Formula & Symmetry & Functional & Remark & Density of states within about 0.2 eV of the Fermi level [states/eV per atom] \\
\hline
HfAl$_2$Ga$_6$ & P6/mmm, no. 191 & r2SCAN-L & doubtful: the k-mesh, or the interpolation on it, may be too coarse & 0.431 \\